Calculated properties

monoclinic Bi(TeO3)I (P21/c); r2SCAN+SOC; r2SCAN gap with the coupling 2.31 eV
orthorhombic BaSrCaWO6 (P222); r2SCAN+SOC; r2SCAN gap with the coupling 3.31 eV
orthorhombic strontium rhodium oxide SrRh2O4 (Pmmn); r2SCAN+SOC; r2SCAN gap with the coupling 1.70 eV
alpha-cristobalite AlPO4; r2SCAN+SOC; r2SCAN gap with the coupling 6.31 eV [measured: AlPO4 (phase not stated): optical gap = 8.1 eV]